SrLaCuTe₂Se [Cmcm]
functional: r2SCAN+rVV10
energy spacing of the two uppermost valence bands: 0.00 eV

CdTe [P6₃/m]
functional: r2SCAN+rVV10
energy spacing of the two uppermost valence bands: 0.13 eV

SrPtP₂O₇ [Imma]
functional: r²SCAN
energy spacing of the two uppermost valence bands: 1.49 eV

C₁₀H₁₀BrNS [P-1]
functional: r2SCAN+rVV10
energy spacing of the two uppermost valence bands: 0.00 eV

AcBi2O4Br [P4/mmm]
functional: r²SCAN
energy spacing of the two uppermost valence bands: 0.33 eV

Na₄Si₂S₅ [P-1]
functional: r²SCAN
energy spacing of the two uppermost valence bands: 0.23 eV

Rb₂AgRhCl₆ [Fm-3m]
functional: r2SCAN+rVV10
energy spacing of the two uppermost valence bands: 0.00 eV

Cu₂Mg₃Si₄O₁₄ [C2/c]
functional: r²SCAN
energy spacing of the two uppermost valence bands: 0.05 eV